Si(110):H with one H on every atop site, band of the antisymmetric Si-C stretch of CH3 bonded to Si (mixed with the rock of CH3 bonded to Si; one mode per cell) at the reacting site after the step Si-H* + SiMe3(NMe2) → Si-SiMe3* + HNMe2, 1.3 nm² cell by rev-vdW-DF2 (remark: the product may have lower forms) → harmonic wavenumber 670 1/cm
hydroxylated (101) face of α-cristobalite SiO<sub>2</sub> with 4.9 OH nm⁻² present as single silanols, band of the O-H stretch of hydrogen-bonded OH bonded to In and Si (one mode per cell) at the reacting site after the step O-H* + InMe3 → O-InMe2* + CH4, 1.6 nm² cell by rev-vdW-DF2 (remark: such values missed their lab check in r2SCAN+rVV10; the product may have lower forms) → harmonic wavenumber 3425 1/cm